Computed values

[PBEsol on r2SCAN+rVV10 geometries] free-standing TiO₂(110) thin film (rutile, P42/mnm, 6 cation layers), dopants in the second cation layer: 1 Hf for Ti in a bare 2×1 cell of 38 Å² (remark: not checked against measurements): solution energy (taking up monoclinic HfO2 and giving off rutile TiO2) = 0.519 eV per Hf, Δ(E_vac,near − E_vac,far) on doping (faces near to and far from the dopants) = 0.27 eV
[PBEsol on r2SCAN geometries] AlRh (Pm3̄m, No. 221), Ta substituting for Al, rich limits from the elemental reference phases or the onset of spontaneous vacancy formation, neglecting secondary compound phases (remark: not checked against measurements; may not be converged with the cell's size): defect formation energy of dissolved Ta, Rh-rich chemical potentials, bulk Ta reference = -0.30 eV, defect formation energy of dissolved Ta, Al-rich chemical potentials, bulk Ta reference = 1.64 eV
[HSE06 ΔSCF on r2SCAN geometries] amorphous oxide of In and Ga in the atomic ratio 2:1, O atom (neighbours Ga at 1.85 Å (which has 4 O), In at 2.24 Å (5 O), In at 2.34 Å (5 O), In at 2.54 Å (6 O); 2.3 Å from the defect) at an O vacancy holding one H (charge +1; as H on metal; the missing O was bonded to 2 In and 2 Ga; nearest metals Ga at 1.8 Å, In at 2.2 Å, Ga at 2.3 Å, In at 2.4 Å and Ga at 3.4 Å) (remark: not checked against measurements; a learned potential made the glass; the structure isn't a minimum in HSE06; without the cell's charged background, about 0.2 eV higher per unit of positive charge): O 1s XPS binding energy shift vs. the mean over O atoms in the defect-free film = 0.25 eV
[PBEsol on r2SCAN+rVV10 geometries] a (111) superlattice of perovskite CaTiO3 and CaHfO3, 1 and 1 cation planes in turn, stress-free, space group P21/c, pseudocubic axes a ≤ b ≤ c (remark: not checked against measurements): average BEC of Ti along a = 6.23 e, average Born dynamical charge of Ti along b = 6.28 e, mean Z*cc(Ti) = 6.28 e, average BEC of O along a = -2.86 e, average Born dynamical charge of O along b = -2.89 e, mean Z*cc(O) = -2.89 e
[ωB97M-V/SMD//B3LYP-D4] Si-O bond rupture in the Si(CH₂CH₂CF₃)(OH)₂-OSiH₃ model cluster by H₃PO₄-assisted water attack in aqueous solution, representing a low-k film or a silane monolayer, 3 extra explicit H2O, [etchant] = 1 M, associative pathway (remark: this method missed its lab check): Gibbs free energy of association of the separated reactants into the reactant complex at 25 °C = 34.3 kJ mol⁻¹, ΔG of the first intermediate (adduct) vs. separated reactants at 25 °C = 76.6 kJ mol⁻¹, G(INT2, adduct) − G(separated reactants) at 25 °C = 97.8 kJ mol⁻¹, G(TS3, Si-O breaking + H transfer) − G(separated reactants) at 25 °C = 99.0 kJ mol⁻¹, ΔGPC relative to isolated reactants (T = 25 °C) = 51.5 kJ mol⁻¹
[optB88-vdW//rev-vdW-DF2] the reaction Ti(CH3)Cp2* → Ti(CH3)(Cp)* + (Cp)* on Si-terminated C49-TiSi2(021) (axes a < c < b) (remark: this method puts whole depositions too far uphill): reaction energy at infinite separation of the adsorbed species = -0.58 eV
[r2SCAN ΔSCF on HSE06 geometries] Al₂O₃/Ga-terminated GaSb(001), mean line of the regular Ga atoms inside the GaSb in a stack (remark: one small model of the interface): offset of the GaSb-VBM-referenced Ga 2p binding energy from the vacuum-referenced value for GaCl₃ vapor = -9.15 eV
[DFT-r2SCAN] amorphous Ga-Zn oxide (Ga:Zn = 2:1), O atom (bonded to 3 Ga and 1 Zn at 1.91 to 2.10 Å), defect-free, quenched sample 3 (remark: such values missed their lab check; a learned potential made the glass; the sign means little, as η is near 1): nuclear quadrupole coupling constant C_Q of ¹⁷O = 2.73 MHz, EFG asymmetry parameter η = 0.96
[DFT-HSE06] wurtzite GaN (P63mc), As on N's site next to interstitial H, charge 0, spin 1/2, about Cs symmetry, nucleus: N with 1 H at 1.06 Å and 3 Ga at 1.90 Å, 2.87 Å from the atom with the most spin (remark: this charge is never the stable one): a_iso(¹⁴N) = 61.3 MHz, ¹⁴N anisotropic hyperfine constant b (A∥ = a + 2b) = 9.09 MHz, ¹⁴N quadrupole coupling constant e²qQ/h = 0.70 MHz, EFG asymmetry parameter η = 0.40, net unpaired spin inside the atomic Voronoi polyhedron = 0.155 electrons, s-orbital spin population in the atom's PAW sphere = 0.021 electrons
[RPBE//rev-vdW-DF2] reaction Cu(acac)2(g) + 4 [AlH(CH3)2]2(g) → CuAl2(s) + 2 Al(acac)(CH3)2(g) + 4 Al(CH3)3(g) + 4 H2(g), acac: acetylacetonate (remark: this method missed its lab check, putting depositions too far uphill): electronic energy of reaction = -2.96 eV, ΔG_rxn (200 °C, each gas at 1 bar) = -6.43 eV, ΔG_rxn (300 °C, each gas at 1 bar) = -7.09 eV, ΔG_rxn (400 °C, each gas at 1 bar) = -7.76 eV
[DFT-HSE06] rutile TiO2 (P42/mnm), Rh on Ti's site, net spin 1 μB at charge 0 and 0 μB at charge -1 (remark: depends on the cell's size; such energies were too low in their lab check): vertical optical emission energy, conduction band to defect, charge 0 before capture = 1.51 eV, E_opt (vertical), electron photoionization to the conduction band from charge -1 = 2.89 eV
[DFT-PBEsol] anatase TiO2 with 4 Sb for Ti and 1 Ti vacancy in 16 formula units, lowest arrangement found, stress-free, space group P1, the ideal anatase cell's axes a ≤ b (remark: not checked against measurements): lattice parameter along the a axis = 3.814 Å, lattice parameter b = 3.840 Å, cell parameter along the c axis = 9.669 Å, cell volume divided by the number of formula units = 35.41 Å3, maximum absolute deviation of the lattice angles α, β, γ from 90° = 0.2 deg